Calculated properties

* Sr2Rh3AgSb4 (P-4m2), neutral Sr vacancy, 30-atom cell, from the pure elements: HSE06 (remark: doubtful: it includes the strain energy of another functional's geometry) defect formation enthalpy ΔH_f 3.87 eV
* LiCl2 (P-1): SOGGA calculated largest spacing between adjacent energy levels near the Fermi level 2.627 eV, calculated HOMO-LUMO gap 2.627 eV